1. Zn₄Pt₃Pd [#139]: r²SCAN stiffness matrix element C11 269 GPa, stiffness matrix element C12 147 GPa, stiffness matrix element C13 159 GPa, stiffness matrix element C33 226 GPa, stiffness matrix element C44 86.9 GPa, stiffness matrix element C66 99.7 GPa
2. TaTe₄ [#130]: r2SCAN+rVV10 bulk modulus 43 GPa
3. Mo₃SrBa₄O₁₂ [#71]: r2SCAN+U shortest Mo–O distance 1.85 Å, shortest Sr–O distance 2.28 Å, shortest Ba–O distance 2.96 Å
4. Ba₃B₂O₆ [#58]: r²SCAN calculated smallest direct band-gap energy Eg,dir 3.67 eV
5. CuPbNaO₄ [#74]: r2SCAN shifted to the HSE06 gap refractive index na at 589 nm 2.90, refractive index along the b axis at 589 nm 2.67, refractive index along the c axis at 589 nm 2.32
6. NpCoK₂O₆ [#139]: r2SCAN+U shifted to the HSE06 gap calculated absorption onset energy minus bandgap 0.62 eV, threshold energy for direct absorption of 10 per micrometer 2.89 eV, direct absorption coefficient at 589 nm 0.00 per μm, limiting efficiency of a 0.5-micrometre-thick solar cell based on the direct absorption spectrum 5.5 %
7. PtRb₂H₂ [#166]: r2SCAN+rVV10 cohesive energy per atom with spin-orbit coupling (SOC) 2.69 eV/atom
8. ZnMgCa [#129]: r²SCAN stiffness matrix element C11 47.2 GPa, stiffness matrix element C12 33.4 GPa, stiffness matrix element C13 29.9 GPa, stiffness matrix element C33 51.8 GPa, stiffness matrix element C44 25.8 GPa, stiffness matrix element C66 35.5 GPa
9. Pt₄IrRh₅ [#123]: r²SCAN Im ε_inter at ħω = 0.5 eV 220, Im ε_inter at ħω = 0.75 eV 97, Im ε_inter at ħω = 1 eV 63, Im ε_inter at ħω = 1.25 eV 46, Im ε_inter at ħω = 1.5 eV 39, Im ε_inter at ħω = 2 eV 27
10. AgCo₂Y₂ [#65]: r²SCAN plasma frequency 2.80 eV, rms electron group velocity at EF 4.05 ×10⁵ m/s, product of electrical resistivity ρ and carrier mean free path λ 26.3 ×10⁻¹⁶ Ω m², smallest intraband plasma frequency 2.47 eV, maximum Drude plasma frequency 3.17 eV, resistivity–mean free path product along the best axis 19.6 ×10⁻¹⁶ Ω m²
11. PtRh₄Ta₅ [#123]: r²SCAN total DOS at the Fermi energy calculated with SOC 0.71 per eV per atom, cohesive energy per atom with spin-orbit coupling (SOC) 6.91 eV/atom
12. ordered Hf₂.₅Ti₀.₅Fe₂ [#123]: r²SCAN electric field gradient (EFG) Vzz at titanium nuclei 2.18 ×10²¹ V/m², (Vxx − Vyy)/Vzz at the Ti site 0.65, Ti quadrupolar coupling constant CQ (absolute value) 13.0 MHz, highest Ti NQR frequency 2.66 MHz
13. YGdCBr₂ [#156]: r2SCAN+rVV10 average spin moment per Gd atom including induced moments 7 Bohr magnetons
14. Tl₂H₂Te [#166]: r2SCAN+rVV10 me* 0.26 m_e
15. OsZr₆Cl₁₅ [#229]: r2SCAN+rVV10 magnetization 0.021 T, DOS spin polarization at EF -84 %
16. C₂₄H₂₀O₁₀S₂ [#2]: r2SCAN+rVV10 shifted to the HSE06 gap threshold energy for direct absorption of 1 per micrometer 3.37 eV, calculated absorption onset energy minus bandgap 0.15 eV, threshold energy for direct absorption of 10 per micrometer 3.56 eV, direct absorption coefficient at 589 nm 0.00 per μm, limiting efficiency of a 0.5-micrometre-thick solar cell based on the direct absorption spectrum 1.9 %
17. AuBa₂Ge₃ [#69]: r²SCAN bulk modulus 53 GPa
18. BaC2O4·H2O [C2/m]: r²SCAN modulus of elasticity in shear 17.7 GPa, Young's modulus (Y) 46.8 GPa, Poisson's ratio ν 0.33, calculated density 3.45 g/cm3, bulk modulus of elasticity 42.2 GPa, universal anisotropy index A^U 2.8
19. NpCe₂Na₃N₆ [#12]: r²SCAN volume per atom 15.1 Å3/atom
20. Cu₂Rb₃CsAs₂ [#6]: r2SCAN+rVV10 shifted to the HSE06 gap index of refraction at 589 nm along a principal axis tilted 32° from a 2.55, n (λ = 589 nm, E at 51° to c) 3.01, refractive index along the b axis at 589 nm 3.23
21. Co₃OF₅ [#2]: r2SCAN+U mean Bader basin volume V_Bader of Co 8.8 Å3, mean Bader basin volume V_Bader of O 13.1 Å3, mean Bader basin volume V_Bader of F 12.4 Å3
22. AlAu₂Sc [#194]: r²SCAN electric field gradient (EFG) Vzz at scandium nuclei -2.34 ×10²¹ V/m², (Vxx − Vyy)/Vzz at the Sc site 0.00, Sc quadrupolar coupling constant CQ (absolute value) 12.5 MHz, highest Sc NQR frequency 2.67 MHz, electric field gradient (EFG) Vzz at aluminum nuclei 3.92 ×10²¹ V/m², (Vxx − Vyy)/Vzz at the Al site 0.00
23. Hg₂OCl [#15]: HSE calculated band gap Eg 2.88 eV
24. Sc₄AsPTe₂ [#10]: r²SCAN average Bader charge of Sc 1.62 e, average Bader charge of As -1.86 e, average Bader charge of P -2.00 e, average Bader charge of Te -1.31 e